Simulation summary

r2SCAN+U gives Ni₃Fe₂TeO₉ (space group P3c1, no. 158) a ΔEf of -1.38 eV/atom.
DFT (r2SCAN) predicts that Ag₂Zn₂SiO₅ (space group Ibam, no. 72) has a ΔEf of -1.61 eV/atom.